Calculated properties

Ag$_{2}$BaNi$_{3}$ [P6/mmm] | r²SCAN | formation energy 0.16 eV/atom
GeTi [P4/mmm] | HSE12+SOC | density of states within about 0.2 eV of the Fermi level 0.357 states/eV per atom
ordered Fe$_{3}$Sn$_{0.5}$Ge$_{0.5}$ [P4/mmm] | PET-OMat-S (machine-learned potential) (remark: without LO-TO splitting) | highest zone-center phonon frequency 269 cm-1
GaSiTe$_{3}$ [C2/m] | r2SCAN+rVV10 | volume 29.4 Å³/atom
ordered Ca$_{2}$IrIn$_{0.5}$Ga$_{0.5}$N [I4/mmm] | HSE | formation energy -0.52 eV/atom
ilmenite-type MnNiO$_{3}$ [R$\bar{3}$], -2% biaxial strain parallel to (0001) | optB88-vdW+U | net magnetic moment 0.20 μB/atom; vs expt.: unstrained MnNiO3 (ilmenite, R-3): saturation moment per atom = 0.14 μB (approximate, per formula unit)
Sr2BiH2 [I4/mmm] | optB88-vdW | theoretical band gap 0.00 eV
Ga$_{2}$Mg [P$\bar{6}$2m] | r2SCAN+SOC | density of states within about 0.2 eV of the Fermi level 0.372 states/eV per atom
AuCs$_{5}$S$_{2}$Se [P4/mmm] | r²SCAN | density 3.530 g/cm³ | mean distance to the nearest neighbour 3.070 Å | lattice constant a 6.542 Å | lattice constant c 11.04 Å | mean distance from S to its nearest neighbour 2.291 Å
ordered Sn$_{0.5}$Si$_{0.5}$Ge$_{2}$N$_{4}$ [Pm] | HSE | theoretical band gap 3.45 eV
Co$_{2}$PtTi [P4/mmm], -0.75% biaxial strain parallel to (001) | mBEEF (remark: doubtful) | volume 12.7 Å³/atom
InY$_{3}$Zn$_{2}$ [P4/mmm] | DFT-LDA | lowest optical phonon at the zone centre (negative if imaginary) 72.91 cm⁻¹
MoNi$_{2}$Pt$_{2}$ [C2/m] | DFT-LDA (remark: doubtful: it includes the strain energy of another functional's geometry) | formation energy -0.23 eV/atom
Sr3Ti2SnO9 [P-3m1] | SevenNet-l3i5 (machine-learned potential) (remark: without LO-TO splitting) | highest zone-center phonon frequency 807 cm-1
VReS3Te [P3m1, no. 156] | HSE06+D3(BJ) | formation energy -0.64 eV/atom
Bi$_{2}$CuO$_{6}$Ru [R3], at 6 GPa | GGA-PBEsol (remark: not the ground state) | lattice constant a 5.590 Å | lattice constant c 12.99 Å | density 9.616 g/cm³ | mean distance to the nearest neighbour 2.048 Å | shortest distance from Ru to its first shell of neighbours 1.957 Å | longest distance from Ru to its first shell of neighbours 1.983 Å
Ca$_{3}$NbO$_{9}$SrTa [P3m1] | MACE-MPA-0 (machine-learned potential) | formation energy -2.96 eV/atom
PtTi$_{2}$W [Fm$\bar{3}$m], keeping the Ti$_{2}$WCu lattice | GGA-PBEsol | electron-phonon coupling constant λ 0.120 | electrons' mean free path at 300 K 20.46 nm
Ti2HgCl4 [C2/m], at 1.5 GPa | rVV10 | volume 23.2 Å³/atom
Ca$_{4}$HgO$_{5}$ [I4/m] | GGA-PBEsol | mean electron effective mass 0.40 m_e
Zr4CN [Cmmm], +2% biaxial strain in the (010) plane | HSE | density of states within about 0.2 eV of the Fermi level 0.431 states/eV per atom | energy relative to the unstrained cell 15.70 meV/atom | mean in-plane stress, positive in tension 7.306 GPa
CdIr$_{2}$Sn$_{2}$ [P$\bar{3}$m1], +1% biaxial strain parallel to (0001) | r²SCAN | lowest optical phonon at the zone centre (negative if imaginary) 68.69 cm⁻¹
Li$_{2}$NaSb [R3m] | GGA-PBEsol | shear modulus (Hill average) 14.00 GPa | Young's modulus (Hill average) 33.57 GPa | elastic constant C11 66.29 GPa | elastic constant C12 11.83 GPa | elastic constant C13 2.45 GPa
CrNY$_{2}$ [R$\bar{3}$m] | GGA-PBEsol | elastic constant C12 39.96 GPa | elastic constant C13 26.88 GPa | elastic constant C33 57.61 GPa | elastic constant C44 39.76 GPa | largest spin moment on one atom 3.587 μB | Poisson's ratio (Hill average) 0.195